PBEsol+U predicts that a thin (010)-oriented layer of YPtAg (about 14 Å thick (on the ordered crystal's own axes)) has a N(E) within ~0.2 eV of EF of 0.480 states/eV per atom.
LDA gives Ni3Bi2Te2(001) surface (C2/m, monoclinic) (11.5 Å film) a N(E) within ~0.2 eV of EF of 0.657 states/eV per atom.
LDA predicts that an atomically thin sheet of Hf2TaSSe5 (Cm, monoclinic) (2 layers) has a N(E) within ~0.2 eV of EF of 0.329 states/eV per atom.
r²SCAN predicts that V3W(001) surface (Cmcm, orthorhombic) (8.5 Å film) (remark: doubtful) has a N(E) within ~0.2 eV of EF of 1.290 states/eV per atom.
WC gives Ag2GaAl6(100) surface (C2/m, monoclinic) (4.2 Å film) (remark: doubtful) a N(E) within ~0.2 eV of EF of 0.577 states/eV per atom.
r²SCAN predicts that Sc4IrNi2 (R-3m) has a N(E) within ~0.2 eV of EF of 0.444 states/eV per atom.
r²SCAN predicts that Mo3Ru2Ni (P-6m2, hexagonal) has a N(E) within ~0.2 eV of EF of 0.812 states/eV per atom.
HSE06 predicts that Au3InSb2(110) surface (I4/mmm, tetragonal) (11.2 Å film) has a N(E) within ~0.2 eV of EF of 0.367 states/eV per atom.
GGA-PBEsol gives Ba4Sr3Ca2 (C2/m, monoclinic) a N(E) within ~0.2 eV of EF of 1.373 states/eV per atom.
BEEF-vdW gives a thin (100)-oriented layer of YPd2Ga (about 7 Å thick, with In for the outermost Ga) a N(E) within ~0.2 eV of EF of 0.624 states/eV per atom.
PBEsol+SOC predicts that CoPd2 (Immm, orthorhombic) has a N(E) within ~0.2 eV of EF of 0.967 states/eV per atom, a maximum spin magnetic moment on a single atom of 2.011 μB and a largest absolute orbital contribution to an atom's magnetic moment of 0.109 μB.
r²SCAN gives the (100) surface of ThPt2B2C (I4/mmm) (5.7 Å film) a N(E) within ~0.2 eV of EF of 0.528 states/eV per atom.
GGA-PBEsol gives SrPtAl2 (R-3m, rhombohedral) a N(E) within ~0.2 eV of EF of 0.718 states/eV per atom, an average band velocity magnitude at EF of 4.100 10⁵ m/s, a shear modulus (VRH average) of 36.91 GPa, a Young's modulus (Voigt–Reuss–Hill average) of 93.28 GPa, an elastic tensor component C11 of 183.9 GPa and an elastic tensor component C12 of 54.55 GPa.
LDA predicts that Hf5Ru4Ni (P4/mmm) has a N(E) within ~0.2 eV of EF of 0.615 states/eV per atom.
GGA-PBEsol gives PtAu(100) surface (P4/nmm, tetragonal) (11.2 Å film) a N(E) within ~0.2 eV of EF of 0.873 states/eV per atom.
HSE06 gives the (110) surface of Ta2Nb2Ru (I4/mmm) (6.8 Å film) a N(E) within ~0.2 eV of EF of 0.682 states/eV per atom.
optB88-vdW gives Co3Cu2(10-11) surface (R-3m, rhombohedral) (4.3 Å film) a N(E) within ~0.2 eV of EF of 1.068 states/eV per atom, a spin polarisation of the electronic states near the Fermi level of -72.05 % and a maximum spin magnetic moment on a single atom of 1.826 μB.
r²SCAN+SOC gives the (010) surface of ScZnSn (Pnma) (6.4 Å film) a N(E) within ~0.2 eV of EF of 0.611 states/eV per atom.
SOGGA gives HfZr4Zn5(110) surface (P4/mmm, tetragonal) (4.6 Å film) a N(E) within ~0.2 eV of EF of 0.950 states/eV per atom.
r²SCAN gives V2Ir3Zn (P4/mmm, tetragonal) a N(E) within ~0.2 eV of EF of 0.850 states/eV per atom.
LDA gives InAuCuBi(11-20) surface (P3m1, trigonal) (4.3 Å film) (remark: doubtful) a N(E) within ~0.2 eV of EF of 0.580 states/eV per atom.
HSE06 predicts that Ir5Al6(001) surface (Immm, orthorhombic) (12.7 Å film) has a N(E) within ~0.2 eV of EF of 0.227 states/eV per atom.
r²SCAN predicts that a thin (100)-oriented layer of HfZrCoAs (about 10 Å thick (on the ordered crystal's own axes), with P for the outermost As) has a N(E) within ~0.2 eV of EF of 0.521 states/eV per atom, a spin polarisation of the electronic states near the Fermi level of 8.09 % and a maximum spin magnetic moment on a single atom of 0.163 μB.
HISS predicts that the (10-11) surface of Pd6Ga8Al (R-3) (11.7 Å film) has a N(E) within ~0.2 eV of EF of 0.260 states/eV per atom.
r²SCAN+rVV10 gives La4Te3S(11-20) surface (R-3m, rhombohedral) (10.9 Å film) a N(E) within ~0.2 eV of EF of 0.764 states/eV per atom.
GGA-PBEsol predicts that ScTiN(100) surface (Pnma, orthorhombic) (8.0 Å film) (remark: doubtful: the cells may differ in a second way, such as a distortion that only some of them made, so their differences needn't come from the stated change) has a N(E) within ~0.2 eV of EF of 0.953 states/eV per atom.
HSE06 gives ZrV2B2 (I4/mmm, tetragonal) a N(E) within ~0.2 eV of EF of 0.317 states/eV per atom.
OFR2 gives MnAl5(10-10) surface (P6_322, hexagonal) (12.4 Å film) (remark: doubtful) a N(E) within ~0.2 eV of EF of 0.547 states/eV per atom.
LDA predicts that Nb2MoZn(110) surface (P4/mmm, tetragonal) (11.5 Å film) has a N(E) within ~0.2 eV of EF of 0.780 states/eV per atom.
HSE06 gives AgCu4 (P4/nmm, tetragonal) a N(E) within ~0.2 eV of EF of 0.229 states/eV per atom.
SG4 gives ScAu5(10-10) surface (P-62m, hexagonal) (13.0 Å film) a N(E) within ~0.2 eV of EF of 0.451 states/eV per atom.
GGA-PBEsol predicts that a thin (100)-oriented layer of RuZn3 (about 7 Å thick) has a N(E) within ~0.2 eV of EF of 0.629 states/eV per atom.